DFT results

formula & space group & system & method & remark & result \\
\hline
InAlNSb & R3m, no. 160 & - & DFT-PBEsol & doubtful & average band velocity magnitude at E$_{F}$ 3.924 10⁵ m/s \\
Sn$_{2}$GePb & P$\bar{4}$m2, no. 115 & - & DFT-PBE & doubtful & average band velocity magnitude at E$_{F}$ 6.017 10⁵ m/s \\
α-Co & P6$_{3}$/mmc, no. 194 & +1.2% (0001) biaxial strain & DFT-PBEsol & doubtful & average band velocity magnitude at E$_{F}$ 3.442 10⁵ m/s \\
ordered EuS$_{0.5}$Se$_{0.5}$ & R$\bar{3}$m, no. 166 & - & r²SCAN+rVV10 & - & average band velocity magnitude at E$_{F}$ 1.498 10⁵ m/s; max. atomic spin moment m$_{s}$ 6.530 Bohr magnetons \\
rhombohedral Sb & R$\bar{3}$m, no. 166 & at 4.5 gigapascals & PBE+D3(BJ) & - & average band velocity magnitude at E$_{F}$ 6.961 10⁵ m/s \\
B2 RuAl & - & - & DFT-PBEsol & doubtful & average band velocity magnitude at E$_{F}$ 5.633 10⁵ m/s \\
L11 NiCu & - & +2% (0001) biaxial strain, out-of-plane dimension fixed & DFT-PBEsol & - & average band velocity magnitude at E$_{F}$ 3.339 10⁵ m/s; max. atomic spin moment m$_{s}$ 0.129 Bohr magnetons; average in-plane normal stress (+ tensile, − compressive) 8.470 GPa \\
AuHg$_{3}$ intermetallic & Pm$\bar{3}$m, no. 221 & - & PBE+D3(BJ) & doubtful & average band velocity magnitude at E$_{F}$ 9.887 10⁵ m/s \\
L12 ScGa3 & Pm-3m & - & DFT-PBE & doubtful & average band velocity magnitude at E$_{F}$ 6.372 10⁵ m/s \\
hexagonal close-packed Mg & - & at 4 gigapascals & DFT-PBE & doubtful & average band velocity magnitude at E$_{F}$ 9.059 10⁵ m/s \\
hcp Cu & - & - & DFT (r2SCAN) & - & average band velocity magnitude at E$_{F}$ 10.71 10⁵ m/s \\
Lu & P6$_{3}$/mmc, no. 194 & at 4 gigapascals & vdW-DF2 & doubtful & average band velocity magnitude at E$_{F}$ 2.965 10⁵ m/s \\